DFT results

Calculations on silver substituting for hafnium in baddeleyite-type HfO₂ (spin-polarized, total moment 0 μB at charge state +1 and 1 μB at charge state 0) with HSE06 + one-dimensional multiphonon theory (remark: one charge is never the lowest (negative U); the carrier changes its orbital on the way; one vibration describes it poorly; the host also self-traps holes; from an extrapolated curve; such values missed their lab check badly, and real capture can be far faster) yield a σ_p(T = 300 K) for direct multiphonon capture of a hole at a defect of charge 0 of 6.6e-22 cm², a σ_p(T = 450 K) for direct multiphonon capture of a hole at a defect of charge 0 of 2e-20 cm², a nonradiative hole capture coefficient at 300 K, direct multiphonon emission, for a centre initially in charge state 0 of 4.4e-15 cm³/s and an apparent activation energy E_σ for hole capture at charge 0, from the cross-section near 300 K of 0.25 eV. Calculations on phosphorus substituting for nitrogen in β-Si₃N₄ in P6₃/m (N site surrounded by 3 Si atoms averaging 1.74 Å away, m_tot(q = 0) = 0 μB, m_tot(q = -1) = 1 μB) with DD-r2SCAN + one-dimensional multiphonon theory with HSE06 coupling (remark: one charge is never the lowest (negative U); the carrier changes its orbital on the way; from an extrapolated curve; such values missed their lab check badly, and real capture can be far faster) yield a direct non-radiative multiphonon capture cross-section for electrons at 300 K, defect initially in charge state 0 of 1.8e-14 cm². With r2SCAN + one-dimensional multiphonon theory with HSE06 coupling, we obtain for Hg on Ga's site in InGaZnO4 in P2/m (with its cations ordered, net spin 0 μB at charge +1 and 1 μB at charge 0) (remark: a lower electronic state was found; one charge would lose its carrier to a band; such values missed their lab check badly, and real capture can be far faster) a σ_p(T = 300 K) for direct multiphonon capture of a hole at a defect of charge 0 of 2.8e-20 cm². Calculations on the vacancy–carbon complex (V_Si–C_Si) in diamond cubic Si (spin-polarized, total moment 0 μB at charge state 0 and 1 μB at charge state -1) with DD-r2SCAN + one-dimensional multiphonon theory with HSE06 coupling (remark: the spin is unsure; may be a broken-symmetry spin state; from an extrapolated curve; such values missed their lab check badly, and real capture can be far faster) yield a direct non-radiative multiphonon capture cross-section for electrons at 300 K, defect initially in charge state 0 of 6.2e-19 cm². With DD-r2SCAN + one-dimensional multiphonon theory with HSE06 coupling, we obtain for iron at an interstitial site in 4H-SiC in P6₃mc (spin-polarized, total moment 2 μB at charge state 0 and 1 μB at charge state -1) (remark: from an extrapolated curve; such values missed their lab check badly, and real capture can be far faster) a direct non-radiative multiphonon capture cross-section for electrons at 300 K, defect initially in charge state 0 of 2.7e-15 cm². Calculations on antimony substituting for silicon in alpha-quartz SiO₂ in P3₂21 (overall spin moment 1 μB when the defect charge is 0, 0 μB when it is -1, metastable arrangement when it is 0) with HSE06 + one-dimensional multiphonon theory (remark: other routes probably dominate; such values missed their lab check badly, and real capture can be far faster) yield a σ_p(T = 300 K) for direct multiphonon capture of a hole at a defect of charge -1 of 2e-24 cm², a σ_p(T = 450 K) for direct multiphonon capture of a hole at a defect of charge -1 of 1.4e-23 cm², a nonradiative hole capture coefficient at 300 K, direct multiphonon emission, for a centre initially in charge state -1 of 1.1e-17 cm³/s and an apparent activation energy E_σ for hole capture at charge -1, from the cross-section near 300 K of 0.09 eV. With DD-r2SCAN + one-dimensional multiphonon theory with HSE06 coupling, we obtain for iridium substituting for gallium in hexagonal GaN (spin-polarized, total moment 1 μB at charge state +1 and 2 μB at charge state 0) (remark: from an extrapolated curve; other routes probably dominate; such values missed their lab check badly, and real capture can be far faster) a direct non-radiative multiphonon capture cross-section for electrons at 300 K, defect initially in charge state +1 of 6.7e-18 cm² and a σ_p(T = 300 K) for direct multiphonon capture of a hole at a defect of charge 0 of 2.9e-22 cm². With r2SCAN + one-dimensional multiphonon theory with HSE06 coupling, we obtain for iridium at an interstitial site in sapphire (Al₂O₃) (overall spin moment 0 μB when the defect charge is +3, 1 μB when it is +2, metastable arrangement when it is +3) (remark: the same atoms are lower as another defect; the carrier changes its orbital on the way; from an extrapolated curve; other routes probably dominate; such values missed their lab check badly, and real capture can be far faster) a direct non-radiative multiphonon capture cross-section for electrons at 300 K, defect initially in charge state +3 of 1.3e-16 cm².